| Crystal | Space group | Theory | Remark | Formation energy per atom [eV/atom] |
|---|---|---|---|---|
| Pb5ZnS6 | No. 164 | r²SCAN | - | -0.64 |
| Cu2IrAg | No. 123 | r²SCAN | - | 0.17 |
| BaSrSn2Se6 | Amm2 | LDA | - | -1.10 |
| LiZn2GaAl | No. 119 | vdW-DF-C09 | - | 0.00 |
| CsAgTe | No. 187 | LDA | - | -0.64 |
| CdBiO2I | No. 107 | r2SCAN+D4 | - | -1.22 |
| ordered GaP0.25As0.5Sb0.25 | No. 25 | PET-MAD-S 1.6 (machine-learned potential) | - | -0.39 |
| Mg4PbSiO8 | P3m1 | r²SCAN | - | -2.45 |
| LaCN2I | No. 11 | LDA | doubtful: it includes the strain energy of another functional's geometry | -1.22 |
| SrSnSO6 | No. 149 | RPA@r2SCAN | - | -1.78 |
| Co2NiMgN | P4/mmm | r²SCAN | - | -0.14 |
| TaIr2Cu | No. 139 | HSE | doubtful: it includes the strain energy of another functional's geometry | -0.56 |